Calculated properties

| compound | space group | case | experiment | functional | remark | result |
|---|---|---|---|---|---|---|
| LaLuAsBi | R3m, #160 | lattice fixed to that of LaLuSbBi | - | DFT (PBEsol) | - | density of electronic states g(E) within roughly 0.2 eV on either side of the Fermi level 0.169 states/eV per atom; avg. Fermi velocity vF 5.188 10⁵ m/s |
| InPS₂ | R-3m, #166 | - | - | DFT (PBEsol) | - | density of electronic states g(E) within roughly 0.2 eV on either side of the Fermi level 0.229 states/eV per atom; avg. Fermi velocity vF 6.842 10⁵ m/s |
| Si2CGe | Pmc21 | -1.5% biaxial strain in the (100) plane, other dimensions held | - | AM05 | - | density of electronic states g(E) within roughly 0.2 eV on either side of the Fermi level 0.071 states/eV per atom; energy relative to the unstrained structure 6.833 meV atom⁻¹; average in-plane stress (σxx + σyy)/2 (tensile > 0) -5.134 GPa |
| Sc₅Cu₄Al | P4/mmm, #123 | +4.5% uniaxial deformation along [100], cell otherwise fixed | - | r2SCAN+D3(BJ)-ATM | - | density of electronic states g(E) within roughly 0.2 eV on either side of the Fermi level 0.672 states/eV per atom |
| CaInSn | P6₃/mmc, #194 | - | - | DFT (PBEsol) | doubtful | density of electronic states g(E) within roughly 0.2 eV on either side of the Fermi level 0.345 states/eV per atom |
| Cu₆Ga₂BiSb | P-6m2, #187 | - | - | DFT (PBEsol) | doubtful | density of electronic states g(E) within roughly 0.2 eV on either side of the Fermi level 0.419 states/eV per atom |
| Ag₈Cu | C2/m, #12 | +4.5% biaxial strain parallel to (100), zero out-of-plane strain | - | DFT (r2SCAN) | - | density of electronic states g(E) within roughly 0.2 eV on either side of the Fermi level 0.263 states/eV per atom; energy relative to the unstrained structure 42.89 meV atom⁻¹; average in-plane stress (σxx + σyy)/2 (tensile > 0) 8.018 GPa |
| TaW₂Ru | Fm-3m, #225 | - | - | WC | - | density of electronic states g(E) within roughly 0.2 eV on either side of the Fermi level 0.860 states/eV per atom; avg. Fermi velocity vF 3.852 10⁵ m/s |
| TaNbWMo | F-43m, #216 | - | TaNbWMo (Im-3m): Young's modulus = 220 GPa | DFT (PBEsol) | - | density of electronic states g(E) within roughly 0.2 eV on either side of the Fermi level 0.610 states/eV per atom; avg. Fermi velocity vF 7.759 10⁵ m/s; modulus of rigidity (Hill average) 85.30 GPa; polycrystalline Young's modulus (Hill) 229.7 GPa; elastic constant C11 401.1 GPa; elastic constant C12 173.4 GPa |
| TaHf₂S₃Se₃ | Cm, #8 | lattice fixed to that of TaPt₂S₃Se₃ | - | vdW-DF-C09 | - | density of electronic states g(E) within roughly 0.2 eV on either side of the Fermi level 0.307 states/eV per atom |
| MoW₆Al | R-3m, #166 | - | - | optB88-vdW | - | density of electronic states g(E) within roughly 0.2 eV on either side of the Fermi level 0.580 states/eV per atom |
| InAg2SnBi | C2/m | - | - | TM | - | density of electronic states g(E) within roughly 0.2 eV on either side of the Fermi level 0.409 states/eV per atom |